Computed values

At the MACE-MPA-0 (machine-learned potential) level, Rb6Cl2I3Br (C2) shows a G_H of 5.93 GPa, an E_VRH of 15.24 GPa, a highest Gamma-point phonon wavenumber of the calculated cell of 108.2 cm⁻¹, an enthalpy of mixing ΔH_mix from the Immm end members Rb3ClBr2 and Rb3ClI2 of 2.241 meV atom⁻¹, a Poisson's ratio (Voigt–Reuss–Hill average) of 0.284 and a speed of sound (longitudinal, polycrystalline) of 2.474 km/s.
At the DFT-r2SCAN level, Ti4RhCu3 (P4mm) shows a lowest q = 0 optical phonon frequency ν_opt (minus sign if imaginary) of 61.11 cm⁻¹.